Calculations on KPd₃ [Pm3̄m] with r²SCAN yield a net magnetic moment of 0.20 μB per atom.

Calculations on Ba₂Cl₂O₄Pt₃ [I4/mmm] with GGA-PBE yield a net magnetic moment of 0.00 μB per atom.

Calculations on Li2InGaSn2 [P-4m2] with r²SCAN yield a net magnetic moment of 0.00 μB per atom.

With r²SCAN, we obtain for Al₂BeS₄ [P4̄2m] a net magnetic moment of 0.00 μB per atom.

With HSE, we obtain for As₂CdMg₂ [P3m1] a net magnetic moment of 0.00 μB per atom.

With r²SCAN, we obtain for Ca₂MoO₆Pb [Cmcm] a net magnetic moment of 0.00 μB per atom.

With GGA-PBE, we obtain for L12 HfIr₃ a net magnetic moment of 0.00 μB per atom.

With r²SCAN, we obtain for F₆NiSr [R3̄m] a net magnetic moment of 0.00 μB per atom.

With r²SCAN, we obtain for Sc2VIr5B2 [P4/mbm] a net magnetic moment of 0.00 μB per atom.

Calculations on Sc2Pt5Be2Al [P4/mbm] with r²SCAN yield a net magnetic moment of 0.00 μB per atom.

With r2SCAN+rVV10, we obtain for FeWCl6 [Cc] a net magnetic moment of 0.25 μB per atom.

Calculations on Br₄FeMn [R3̄m] with r2SCAN+U+rVV10 yield a net magnetic moment of 0.17 μB per atom.

Calculations on RbLi2Sb [Fm-3m] with r2SCAN+rVV10 yield a net magnetic moment of 0.00 μB per atom.

With r²SCAN, we obtain for Mg₃N₅TaZr [Cm] a net magnetic moment of 0.00 μB per atom.

With r²SCAN, we obtain for Al₂InLu₂ [P4/mbm] a net magnetic moment of 0.00 μB per atom.

With GGA-PBE, we obtain for Fe₂ScSi₂ [Pbcm] a net magnetic moment of 0.00 μB per atom.

Calculations on F₂MnO₂Ti [I4₁md] with r2SCAN+U yield a net magnetic moment of 0.00 μB per atom.

With r2SCAN+rVV10, we obtain for Br₄K₂Pd [I4/mmm] a net magnetic moment of 0.00 μB per atom.

With r²SCAN, we obtain for Ba₂Cl₂LiN [R3m] a net magnetic moment of 0.00 μB per atom.

Calculations on rocksalt SeSn [Fm3̄m] with HSE yield a net magnetic moment of 0.00 μB per atom.

With r²SCAN, we obtain for LiO₈Rb₂Tc₂ [C2] a net magnetic moment of 0.00 μB per atom.

Calculations on NTlYb₃ [Pm3̄m] with r²SCAN yield a net magnetic moment of 0.00 μB per atom.

Calculations on Ce₂O₅U [R3̄m] with r2SCAN+U (remark: the magnetic order is undecided) yield a net magnetic moment of 0.50 μB per atom.

Calculations on B₂Bi₂O₃Te₃ [P1̄] with r2SCAN+rVV10 yield a net magnetic moment of 0.00 μB per atom.